crystal	case	functional	remark	result
(001)Si/SiO₂ structure	O atom (bonded to 2 Si at 1.63 to 1.67 Å with an angle of 135°; 2.4 Å from the defect's centre; 0.4 Å into the Si from the interface) at an O vacancy (charge 0; 1.4 Å into the amorphous SiO2 from the interface) in a stack	HSE06	one small model of the interface	ground-state O partial charge from intrinsic atomic orbitals -0.89 e
a-Si₃N₄ surface model with 4.3 NH₂ sites and 4.3 NH sites per nm²	etch step (*N)3Si(NH2) + HF(g) → (*N)2SiF(NH2) + *NH (HF breaking the Si-N back bond), Si center with Si-N distances of 1.72, 1.75, 1.77 and 1.77 Å before reaction, 1.77 Å bond cleaved, 1.16 nm² simulation cell	r2SCAN+rVV10	its edge-sharing tetrahedra may be unusually reactive; one patch of a glass that a learned potential made; one site of one small amorphous model; the surface is metastable, as it has a lower form	ZPE correction to ΔE_rxn (product relative to separated reactants) 0.13 eV
Cu5 cluster adsorbed on clean NiAl(110)	most stable structure located, not reacted with the substrate	r2SCAN+rVV10	this method missed its lab check	cluster binding energy per atom vs. separated adatoms on the surface (positive = bound) 0.20 eV; reaction energy for cluster(N) → cluster(N−1) + isolated adatom, all adsorbed 0.38 eV; per-atom energy with the bulk metal as zero 0.47 eV; per-atom atomization energy of the supported cluster, to free atoms and the bare surface 3.66 eV; fragmentation energy into adsorbed clusters of 3 and 2 atoms 0.56 eV
asymmetric 46.8° grain boundary (1 -12 8)/(14 -3 2) (Σ19) in fcc Cu	-	r²SCAN	-	distance from the center of the largest interstitial hole to the nearest nucleus 1.94 Å